YLiI₄ (space group P2/m, monoclinic) by DD-r2SCANH with spin-orbit coupling => minimum direct energy gap less the fundamental gap with the dielectric-dependent hybrid DD-r²SCANH 0.00 eV
RhAlO₃ (space group P6₃/mmc, hexagonal) by DD-r2SCANH with spin-orbit coupling => minimum direct energy gap less the fundamental gap with the dielectric-dependent hybrid DD-r²SCANH 0.11 eV
Hg3Te2Cl2 (space group I213) by DD-r2SCANH with spin-orbit coupling => minimum direct energy gap less the fundamental gap with the dielectric-dependent hybrid DD-r²SCANH 0.01 eV
HgCdSiSe4 (space group I-4) by DD-r2SCANH with spin-orbit coupling => minimum direct energy gap less the fundamental gap with the dielectric-dependent hybrid DD-r²SCANH 0.03 eV
CaSrSi₂P₄ (space group I4̄, tetragonal) by DD-r2SCANH with spin-orbit coupling => minimum direct energy gap less the fundamental gap with the dielectric-dependent hybrid DD-r²SCANH 0.00 eV
huntite-type LuAl₃B₄O₁₂ by DD-r2SCANH with spin-orbit coupling => minimum direct energy gap less the fundamental gap with the dielectric-dependent hybrid DD-r²SCANH 0.07 eV
Sr(SCN)2 (space group C2/c) by DD-r2SCANH with spin-orbit coupling => minimum direct energy gap less the fundamental gap with the dielectric-dependent hybrid DD-r²SCANH 0.09 eV
CsCuS (space group Cmcm) by DD-r2SCANH with spin-orbit coupling => minimum direct energy gap less the fundamental gap with the dielectric-dependent hybrid DD-r²SCANH 0.15 eV
Ga₄GeSiS₄ (space group R3m, rhombohedral) by DD-r2SCANH with spin-orbit coupling => minimum direct energy gap less the fundamental gap with the dielectric-dependent hybrid DD-r²SCANH 0.00 eV
Pb₂KBr₅ (space group I4/mcm, tetragonal) by DD-r2SCANH with spin-orbit coupling => minimum direct energy gap less the fundamental gap with the dielectric-dependent hybrid DD-r²SCANH 0.07 eV
CsBrF₄ (space group Immm, orthorhombic) by DD-r2SCANH with spin-orbit coupling => minimum direct energy gap less the fundamental gap with the dielectric-dependent hybrid DD-r²SCANH 0.00 eV
MgBaS₂ (space group Cmc2₁, orthorhombic) by DD-r2SCANH with spin-orbit coupling => minimum direct energy gap less the fundamental gap with the dielectric-dependent hybrid DD-r²SCANH 0.13 eV